Calculated properties

Rh3AgGa2 (P4/mmm) | optB88-vdW | theoretical band-gap energy: 0.00 eV